| crystal | space group | system | theory | remark | ΔE_f [eV] |
|---|---|---|---|---|---|
| Ba₃Nb₂TiO₉ | P3̄m1 | neutral niobium vacancy, 30-atom cell, from the pure elements | PET-OMat-S (machine-learned potential) | - | 4.25 |
| TaPd₉Zn₂ | P4/mmm | neutral palladium vacancy (site 4 of 4), 48-atom cell, from the pure elements | HSE06 hybrid DFT | doubtful: it includes the strain energy of another functional's geometry | 1.88 |
| Hg₄S₂SeTe | I4̄2m | neutral sulfur vacancy, 32-atom cell, from the pure elements | DFT (PBEsol) | - | 1.15 |
| Sc₂HfS₄ | Cmmm | neutral scandium vacancy, 28-atom cell, from the pure elements | PET-MAD-S 1.6 (machine-learned potential) | - | 2.16 |
| In8P6AsSb | Amm2 | neutral In vacancy (next to 4 P), 32-atom cell, from the pure elements | DFT (PBEsol) | - | 4.00 |
| V14MoIr | P4/mmm | neutral V vacancy (site 2 of 5), 32-atom cell, from the pure elements | DFT (PBEsol) | - | 2.52 |
| Ta₄NbV₃C₈ | Pmm2 | neutral tantalum vacancy (site 1 of 3), 32-atom cell, from the pure elements | PET-MAD-S 1.6 (machine-learned potential) | - | 4.42 |
| Ta₅CN₄ | P6̄m2 | neutral tantalum vacancy (site 1 of 3), 40-atom cell, from the pure elements | r2SCAN-L | doubtful: it includes the strain energy of another functional's geometry | 3.69 |
| ZrTiTa₂Si₈ | Amm2 | neutral antisite zirconium on the tantalum sublattice, 36-atom cell, from the pure elements | SevenNet-l3i5 (machine-learned potential) | - | -0.73 |
| Hf2Pd | Fd-3m | neutral N interstitial, 24-atom cell, Hf-rich | r2SCAN meta-GGA | doubtful | -4.57 |
| Ga₆AlSb₇ | R3 | neutral antimony vacancy (site 3 of 3), 28-atom cell, from the pure elements | DFT (PBEsol) | - | 2.93 |
| Y₄Sc₃InN₈ | R3m | neutral nitrogen vacancy (site 5 of 8), 48-atom cell, from the pure elements | DFT (PBEsol) | - | 3.29 |
| K₃TcC₄N₄O₂ | P1̄ | neutral potassium vacancy (6-fold site), 28-atom cell, from the pure elements | DFT-LDA | doubtful: it includes the strain energy of another functional's geometry | 5.42 |
| BaPt₂InSn | P1̄ | neutral antisite tin on the indium sublattice, 30-atom cell, from the pure elements | HSE06 hybrid DFT | doubtful: it includes the strain energy of another functional's geometry | -0.27 |
| Ag₁₂Zn₃Sn | P4/mmm | neutral argon interstitial, 32-atom cell, from the pure elements | DFT (PBEsol) | - | 5.86 |
| Ba₅Pd₂Bi | Fmmm | neutral palladium self-interstitial, 32-atom cell, from the pure elements | HSE06 hybrid DFT | doubtful: it includes the strain energy of another functional's geometry | -0.28 |